compound & space group & system & theory & remark & result \\
\hline
gaseous BClI & - & name: chloroiodoboron & r2SCAN-D4//ωB97X-D3(BJ) & not checked against measurements & ionisation energy (vertical) 8.34 eV; electron affinity (vertical) 0.61 eV; electron affinity (adiabatic) 1.45 eV; VDE (anion) 2.28 eV \\
low-density a-InGaZnO$_{4}$ (ρ = 4.75 g/cm³) & - & H atom (neighbours Zn at 1.84 Å (which has 3 O), In at 1.94 Å (5 O), Zn at 1.97 Å (3 O); nearest O at 2.73 and 2.74 Å) at an O vacancy holding two H (charge +2; as one H on metal and a hydroxyl; the missing O was bonded to 1 In and 3 Zn; nearest metals Zn at 1.9 Å, In at 1.9 Å, Zn at 2.0 Å, Zn at 3.1 Å and Zn at 3.2 Å) & r²SCAN & such values missed their lab check, which had only other elements; a learned potential made the glass; the sign means little, as η is near 1 & ²H quadrupolar coupling constant (C_Q) 0.038 MHz; EFG asymmetry parameter η 0.98 \\
RhH(CO)$_{3}$* on Rh(111) & - & - & rev-vdW-DF2 & - & d$_{min}$(Rh_ads-Rh_surf) 2.62 Å; nearest-neighbour C_ads–Rh_surf distance 1.98 Å; nearest-neighbour H_ads–Rh_surf distance 1.81 Å; d$_{max}$(Rh-C) within the adsorbate 2.02 Å; d$_{max}$(C-O) within the adsorbate 1.23 Å; d(Rh–O) in the adsorbate 2.28 Å \\
amorphous oxide with a metal composition of In:Ga:Zn = 4:2:3 & - & O atom (bonded to 1 In, 1 Ga and 1 Zn; 3.70 Å from the defect) at an O vacancy (charge +2; the missing O was bonded to 2 In and 2 Zn; nearest metals Zn at 2.3 Å, In at 2.5 Å, Zn at 2.6 Å, In at 3.1 Å and In at 3.3 Å) & r²SCAN & not checked against measurements; a learned potential made the glass; without the cell's charged background, about 0.2 eV higher per unit of positive charge; with the core hole its sign may differ & initial-state O 1s core-level binding energy shift relative to the O average in the defect-free film -0.24 eV; initial-state O 1s core-level binding energy shift relative to the same atom in the defect-free structure 0.15 eV \\
MoP & P$\bar{6}$m2 & Co substituting for P & optB86b-vdW on r2SCAN geometries & not checked against measurements & solution energy of Co relative to bulk Co and bulk P 3.04 eV \\
the gas-phase reaction CH3NCNCH3 → CH3NC + CH3N & - & - & CCSD(T)//PBE0-D3(BJ) & not checked against measurements & molar reaction enthalpy at 298 K 316.0 kJ mol⁻¹ \\
Mo$_{2}$N & I4$_{1}$/amd & Ti substituting for Mo & optB86b-vdW on r2SCAN geometries & not checked against measurements; the host's order may not be its lowest; the perfect host can distort, which makes this less sure; may not be converged with the cell's size & solution energy of Ti relative to bulk Ti and bulk Mo -2.29 eV \\
β-Si3N4(0001) with 6.0 NH2 and 6.0 NH per nm² & - & band of the antisymmetric N-H stretch of weakly hydrogen-bonded NH2 bonded to Si (4 modes per cell) at the reacting site after the step N-H* + MoF6 → N-MoF5* + HF, 1.5 nm² cell & rev-vdW-DF2 & such values missed their lab check in r2SCAN+rVV10; the product may have lower forms & intensity-weighted average harmonic wavenumber 3506 cm-1 \\
decomposition of surface-bound SiCl$_{2}$ to SiCl* and Cl* on Ru/Si-terminated CsCl-type RuSi (110) & - & - & harmonic transition-state theory on rev-vdW-DF2 & this method missed its lab check on barriers & log10(k$_{1}$/s⁻¹), forward step, T = 200 °C 6.7; log10(k$_{1}$/s⁻¹), forward step, T = 300 °C 7.8; log10(k$_{1}$/s⁻¹), forward step, T = 400 °C 8.5; log10 of the reverse reaction rate per site in s⁻¹ at unit coverages and 300 °C 11.0; log10 of the reactive uptake coefficient per gas-surface collision at T = 300 °C 0.0 \\
Mo & Im$\bar{3}$m & fully relaxed (123)[11$\bar{1}$] shear deformation & r²SCAN & - & lowest phonon frequency on a small supercell's q-grid at shear strain γ = 21% (zone-center acoustic modes omitted, negative for an unstable mode) 3.07 THz \\
clean (0001) surface of ruthenium & - & reaction [C6H17N2Si]* + Ru(cymene)(chd) → [C6H17N2Si]Ru(cymene)* + chd (Ru(cymene)(chd) = (1,3-cyclohexadiene)(p-cymene)ruthenium) at a full inhibitor layer of bis(dimethylamino)dimethylsilane (bound by SiMe2(NMe2)2 → SiC6H17N2* + ½ H2; 1.9 per nm²), lateral cell area 1.57 nm², under 10 Pa of gas & transition-state theory on optB88-vdW//r2SCAN+rVV10 & not checked against measurements; no saddle was found; the products lie above the transition state; with estimated vibrations & common logarithm of the net per-site reaction rate in s⁻¹ at 150 °C, competition from other reactions ignored -28.0; common logarithm of the net per-site reaction rate in s⁻¹ at 250 °C, competition from other reactions ignored -22.7; common logarithm of the net per-site reaction rate in s⁻¹ at 350 °C, competition from other reactions ignored -19.1 \\
atomic O on free-standing single-layer WS$_{2}$ & - & 0.72 adsorbates per nm² & HSE06-D3//r2SCAN+rVV10 & not checked against measurements & adsorption energy, negative when adsorption is favourable -3.06 eV; ΔE$_{ads}$ relative to ½ O$_{2}$(g) -0.34 eV \\
gas-phase proton-transfer reaction WOCl$_{4}$ + CH$_{3}$OH → WO(CH$_{3}$O)Cl$_{3}$ + HCl & - & - & CCSD(T)//ωB97X-D3(BJ) & the same calculation in ωB97M-V missed its lab check on transition metals' reaction enthalpies & ΔH of reaction at 298 K -39.4 kJ mol⁻¹ \\
solid Mn(CO)5H & - & molecular crystal, space group C2/c, 4 formula units per primitive cell & rev-vdW-DF2 & - & average manganese–carbon bond length 1.831 Å; closest approach of hydrogen atoms in different molecules 2.25 Å; closest intermolecular O···C contact 3.15 Å; closest approach of oxygen atoms in different molecules 3.06 Å; closest intermolecular Mn···O contact 3.91 Å \\
4H-SiC & P63mc & Sc on Si's site, on the 2a site with 4 C neighbours at a mean 1.88 Å & HSE06 & not checked against measurements & FWHM at 300 K of the luminescence from electron capture by a centre of charge 0 0.49 eV \\
reaction TiCl4* + SiI3* → TiCl3* + SiClI3* on Si-terminated TiSi(210) (axes b < c < a) & - & - & harmonic transition-state theory on r2SCAN+rVV10//rev-vdW-DF2 & the same calculation in rev-vdW-DF2 missed its lab check on barriers; an adsorbate has partly split; close to its periodic image, so may depend on the cell's size; only an estimate, as no saddle converged & log10 of the forward reaction rate per site in s⁻¹ at unit coverages and 200 °C -4.2; log10 of the forward reaction rate per site in s⁻¹ at unit coverages and 300 °C -1.2; log10 of the forward reaction rate per site in s⁻¹ at unit coverages and 400 °C 0.9; log10 of the reverse reaction rate per site in s⁻¹ at unit coverages and 300 °C 2.1 \\
clean W(110) vs. amorphous SiO$_{2}$ with 4.1 OH/nm² & - & initial uptake of dichlorobis(cyclopentadienyl)hafnium after the inhibitor aniline (100 Pa; a layer with a one-molecule gap in each cell wherever it stays), gas-phase precursor at a pressure of 10 Pa & transition-state theory on optB88-vdW//r2SCAN+rVV10 (no better than guessing on published processes) & r2SCAN+rVV10 missed its lab check on sticking probabilities; first steps on ideal surfaces, not a film's selectivity; one patch of a glass that a learned potential made; the limits are for a further step that takes 1 s or no time; the reference surface relaxed to a lower form; the slab has a lower form; this approach missed its lab check on selectivity; uptake on SiO2 may be too low; uptake on W(110) may be too high & lower bound on log10(r$_{uptake}$ on W(110) / r$_{uptake}$ on SiO$_{2}$) at 150 °C -0.1; lower bound on log10(r$_{uptake}$ on W(110) / r$_{uptake}$ on SiO$_{2}$) at 250 °C -1.0; lower bound on log10(r$_{uptake}$ on W(110) / r$_{uptake}$ on SiO$_{2}$) at 350 °C -2.7; upper end of the range of log10(rate on W(110) / rate on SiO$_{2}$) for uptake at 150 °C 1.0; upper end of the range of log10(rate on W(110) / rate on SiO$_{2}$) for uptake at 250 °C 2.2; upper end of the range of log10(rate on W(110) / rate on SiO$_{2}$) for uptake at 350 °C 3.0 \\
P substituting for Si at the coincidence interface of C54 TiSi2(001) with Si-terminated 3C-SiC(111) & - & one solute in every 0.59 nm², 3:7 surface cells coincident, 10.7° twist, SiC lattice strained by 1.6% and 1%, axes ordered from a (shortest) to c (longest) & PBEsol & not checked against measurements; an idealized interface, with no sites tried inside the SiC & ΔE$_{seg}$ for the lowest-energy segregation site, bulk TiSi$_{2}$ substitutional reference (negative = attractive) -0.05 eV \\
MoSi$_{2}$ & I4/mmm & C11b phase, (001) equibiaxial tensile strain, relaxed along the plane normal & r²SCAN & - & length of the most stretched Si–Si bond at 0% biaxial strain 2.628 Å; length of the most stretched Si–Si bond at 0.8% biaxial strain 2.643 Å; length of the most stretched Si–Si bond at 2% biaxial strain 2.665 Å; length of the most stretched Si–Si bond at 4% biaxial strain 2.703 Å; length of the most stretched Si–Si bond at 6% biaxial strain 2.741 Å; length of the most stretched Si–Si bond at 8% biaxial strain 2.780 Å \\
gaseous BH2Et & - & name: ethylborane & ωB97M-V//ωB97X-D3(BJ) & - & ionisation energy (vertical) 11.31 eV; adiabatic ionization energy (AIE) 10.13 eV \\
aqueous Si(OH)$_{3}$-OSiF$_{3}$ + HF reaction (Si–O cleavage, SiO$_{2}$ cluster model) & - & 1 M etchant, 3 more waters treated explicitly, associative channel & PBE0-D3(BJ)/SMD//B3LYP-D4 & this method missed its lab check; the change with temperature is unreliable & base-10 logarithm of the per-bond Eyring rate in s⁻¹ at 80 °C and an etchant concentration of 1 mol L⁻¹ 4.7 \\
disordered RuO$_{2}$ on Ru(0001) with an OH density of 3.8 nm⁻² (ruthenium native-oxide model) & - & reaction Hf(NMe2)4 → C8H23HfN4* + H* (by C-H scission; Hf(NMe2)4 = tetrakis(dimethylamido)hafnium) at a full inhibitor layer of aniline (bound by aniline + OH* → C6H6N* + H2O; 3.8 per nm²), less one molecule per cell,, lateral cell area 1.57 nm², under 10 Pa of gas & transition-state theory on optB88-vdW//r2SCAN+rVV10 & not checked against measurements; its electronic state is in doubt; one patch of a glass that a learned potential made; with estimated vibrations & common logarithm of the forward reaction rate coefficient (per second, from the adsorbed state) at 250 °C 2.8 \\
bare Cu(111) & - & intact adsorbed ZnCl2, coverage 1.14 per nm² & r2SCAN on r2SCAN+rVV10 geometries & at best metastable, as a reacted form is lower & work function Φ of the adsorbate/substrate system 5.14 eV \\
F at an interstitial site in amorphous In-Ga-Zn oxide (In:Ga:Zn = 1:4:1 at. ratio) & - & site where it relaxes to a fluoride ion in the -1 charge state, d(F–Ga) = 1.95 Å, d(F–In) = 2.33, 2.38 Å, E$_{F}$ = E$_{C}$, μ_F = ½E(F$_{2}$) & r²SCAN & a learned potential made the glass; not checked against measurements; one site in one model & energy of formation for charge state -1 -3.73 eV \\
second TS of F⁻-induced Mo–O bond scission in aqueous MoO$_{2}$(OH)-OMoO$_{2}$OH (a molecular model of MoO$_{3}$) & - & 3 further explicit waters, etchant at 1 mol/L, a path on which the metal first binds the new group; at this point: Mo-O breaks & ωB97M-V/SMD//B3LYP-D4 & the vibrations don't confirm a saddle & charge of the central Mo in Knizia's intrinsic atomic orbital scheme 1.95 e; IAO partial charge of the leaving oxygen atom -0.78 e \\
initially bare monoclinic HfO2(-111), then modified (O replaced by 2 Br: 0.8 per nm²) & - & recoil ejection of Br from the surface, kick along the outward normal to the Br atom, which has 2 Br-Hf bonds to the surface and lies 0.20 Å below the highest atom, 1.31 nm² cell at 0 K, one trajectory after a recoil of 5.881 eV & r2SCAN molecular dynamics & the fragment may still share charge with the slab where its flight was stopped & max. Br restoring force 1.91 eV/Å; upward displacement of the Br atom at maximum force 0.82 Å; ejection angle from the surface normal as the Br clears the surface 11 °; lateral kinetic energy of the Br atom as it clears the surface 0.06 eV; kinetic energy of the substrate when Br clears the surface 0.10 eV; maximum substrate atom displacement at the moment of Br escape 0.23 Å \\
(Ca, Mo):ZrO$_{2}$, antipolar orthorhombic Pbca, Ca/(all cations) = 3.12%, Mo/(all cations) = 3.12% & - & fully relaxed, single Zr$_{30}$CaMoO$_{64}$ SQS & LDA & not checked against measurements & total energy difference with respect to the polar Pca2_1 polymorph -14.6 meV per formula unit \\
an O dangling bond (backed by one Al) near the interface of amorphous Al2O3 on monolayer WSe2 & - & 1.0 Å into the amorphous Al2O3 from interface 2 & HSE06+D3(BJ) & one site in one model & net spin magnetic moment in charge state +1 0.00 μ_B; length of the shortest bond formed by the O atom, with Se, charge state +1 1.754 Å; IAO partial charge on O (charge state +1) -0.82 e \\
clean (110) surface of tungsten & - & reaction Ru(EtCp)2 → Ru(EtCp)* + EtCp* (Ru(EtCp)2 = bis(ethylcyclopentadienyl)ruthenium) at a full inhibitor layer of butylphosphonic acid (bound by BuPO3H2 → PC4H10O3* + ½ H2; 5.4 per nm²), less one molecule per cell,, supercell area of 1.48 nm² & r2SCAN+rVV10 & not checked against measurements; from a constrained structure, not a true saddle; the inhibitors move aside, over an unknown barrier; the reference layer relaxed to a lower form & energy of the transition state with respect to the separated reactants 8.99 eV; E$_{TS}$ − E$_{IS}$, with the adsorbed state as initial state (IS) 9.56 eV; transition-state destabilization by the inhibitor (positive if raised), inhibited minus uninhibited surface at their respective best sites 12.41 eV \\
zinc-blende Ge$_{0.5}$Si$_{0.5}$ & - & Zr substituting for Si, ordered structure, neutral charge state, off-center Zr, defect concentration 1×10²⁰ cm⁻³ & HSE06 (partly with r2SCAN force constants) + T-matrix and Boltzmann transport & the same calculation in r2SCAN missed its lab check; from a small supercell, whose images affect the defect strongly; the real, disordered material conducts heat much less well & avg. phonon-defect scattering rate (ΔIFC only, f = 0.5 THz) 0.048 ns⁻¹; avg. phonon-defect scattering rate (ΔIFC only, f = 1 THz) 0.88 ns⁻¹; avg. phonon-defect scattering rate (ΔIFC only, f = 1.5 THz) 6.2 ns⁻¹; avg. phonon-defect scattering rate (ΔIFC only, f = 2 THz) 46 ns⁻¹; avg. phonon-defect scattering rate (ΔIFC only, f = 3 THz) 140 ns⁻¹; avg. phonon-defect scattering rate (ΔIFC only, f = 4 THz) 93 ns⁻¹ \\
reaction Ti(CH3)Cl3(g) + 3 Al(CH3)3(g) → Al3Ti(s) + 7/2 C2H6(g) + 3 CH3Cl(g) & - & - & r2SCAN+rVV10//rev-vdW-DF2 & this method missed its lab check, putting depositions too far uphill & electronic contribution to the reaction energy 0.49 eV; reaction free energy at 200 °C with each gas at 1 bar 0.49 eV; reaction free energy at 300 °C with each gas at 1 bar 0.42 eV; reaction free energy at 400 °C with each gas at 1 bar 0.37 eV \\
wurtzite AlN with Sc on 12.5% of the cation sites & - & stress-free, one quasi-random Al42Sc6N48 cell, uniform polarization reversal through the layered hexagonal structure & r2SCAN+rVV10 & this method missed its lab check; real films switch at far lower fields & E$_{c}$ (intrinsic, max. path slope, forward) 23.5 MV/cm; backward intrinsic coercive field (maximum-slope estimate from the switching path) 23.4 MV/cm \\